{"formula": "H2CdO2", "sg": "Cm", "case": "+2% uniaxial strain along [100]", "xc": "DFT-PBEsol", "remark": "doubtful", "longest O bond length in the first coordination shell [Å]": 1.016}